First-principles data

When Sc4Cr2MnReC2Si4 (P1) is calculated with PBEsol, the nearest-neighbor distance averaged over Re atoms is 1.942 Å.